First-principles data

| formula | case | theory | remark | binding energy of the Cr 2p3/2 photoemission line (zero at the Fermi level, calibrated using one measured line) [eV] |
|---|---|---|---|---|
| bare Rh(111) | Cr atom (in C4CrO4; bonded to 4 C, and to 3 Rh of the surface) of reacted Cr(CO)6 (split into C4CrO4 (on Rh) and 2 × CO (on Rh)), coverage 1.01 per nm² | RPBE ΔSCF on r2SCAN+rVV10 geometries | its lab check passed, but had no case like this; its calibration, in a metal, may not carry over; other products may be lower; less sure for a transition metal in a compound | 573.92 |